formula; case; theory; remark; molecular adsorption energy (negative if bound) [eV]
amorphous Si3N4 with 4.3 NH2 and 4.3 NH per nm²; "MoO2Cl2 adsorbed on a full inhibitor layer of octylphosphonic acid (bound by OctPO3H2 + NH2* → PC8H18O3* + NH3; 4.3 per nm²), 1.16 nm² cell"; HSE06-D3(BJ)//r2SCAN+rVV10; "not checked against measurements; one patch of a glass that a learned potential made; the slab has a lower form"; -0.44
clean TiN(100) surface; "TiBr4 adsorbed on a full inhibitor layer of aniline (bound by aniline → C6H6N* + ½ H2; 4.5 per nm²), less one molecule per cell,, supercell area of 1.78 nm²"; r2SCAN+rVV10; not checked against measurements; -0.66
bare ruthenium(0001); "tetrakis(dimethylamido)hafnium adsorbed on a full inhibitor layer of (diethylamino)trimethylsilane (bound by SiMe3(NEt2) → SiC7H18N* + ½ H2; 1.9 per nm²), less one molecule per cell,, supercell area of 1.57 nm²"; r2SCAN+rVV10; "not checked against measurements; the inhibitors move aside, over an unknown barrier"; -3.38
bare tungsten(110); "tris(tert-butoxy)(hydroxy)silane adsorbed on a full inhibitor layer of (dimethylamino)trimethylsilane (bound by SiMe3(NMe2) → SiC5H14N* + ½ H2; 2.0 per nm²), supercell area of 1.48 nm²"; rev-vdW-DF2//r2SCAN+rVV10; not checked against measurements; -0.78